{"compound": "4H-SiC", "system": "magnesium incorporated on the silicon sublattice adjacent to a carbon-on-silicon antisite, 4H polytype, charge +1, spin 3/2, on the hexagonal site of Si and the quasi-cubic site of Si, about Cs symmetry, nucleus: C with 3 Si at 1.85 to 1.86 Å and 1 Mg at 2.13 Å, 3.15 Å from the atom with the most spin, mean of 2 alike", "method": "r²SCAN on HSE06 geometries", "remark": "in a test radical the isotropic part was over 25% off the all-electron value", "¹³C isotropic hyperfine parameter a_iso [MHz]": 20.9, "anisotropic ¹³C HFC A_aniso (A∥ = A_iso + 2A_aniso) [MHz]": 12.7}